Compound; Space group; Method; Remark; net spin moment [Bohr magnetons per atom]
BiPb2Te4; #166; DFT (r2SCAN); -; 0.00
Cs2Al2Si3O10; Fdd2; DFT (r2SCAN); -; 0.00
RbBa3(N3)Te3; P2/m; DFT (r2SCAN); -; 0.00
Pt2Al; Fm-3m; DFT (PBE); -; 0.00
CuSb2Tm; #129; DFT (r2SCAN); 4f moments left out; 0.00
TlInBr4Cl2; C2; r²SCAN+rVV10; -; 0.00
Ba5Nb2O10; #5; DFT (r2SCAN); -; 0.00
AlBaGa5La3; #38; DFT (r2SCAN); -; 0.00
Mg2PdAg; P4/mmm; r²SCAN+rVV10; -; 0.00
AlNi6V; #225; DFT (r2SCAN); -; 0.02
Nb3Rh2Bi2; P4/mmm; r²SCAN+rVV10; -; 0.00
CrB-type molybdenum monoboride; -; r²SCAN+rVV10; -; 0.00